Simulation summary

WC predicts that CdIn4P4Se in R3m, #160 (on the lattice of CdGa4P4Se) has a theoretical minimum direct energy gap of 1.128 eV.

HSE06 hybrid DFT predicts that Al3PSb2 in I-4m2, #119 has a theoretical minimum direct energy gap of 1.511 eV.